Simulation summary

transition-state theory on r2SCAN+rVV10 predicts that a lone Zn adatom at a B-type step edge on the Zn(0001) surface (remark: this method missed its lab check on barriers; the prefactor is assumed, and may be tenfold off; only a scale, as the barrier is under 3 kT) has a rate constant k(25 °C) per path for descent of the step by the exchange mechanism of 9.7e+10 s⁻¹, a rate constant k(100 °C) per path for descent of the step by the exchange mechanism of 1.5e+11 s⁻¹, a rate constant k(250 °C) per path for descent of the step by the exchange mechanism of 2.3e+11 s⁻¹ and a rate constant k(400 °C) per path for descent of the step by the exchange mechanism of 3e+11 s⁻¹.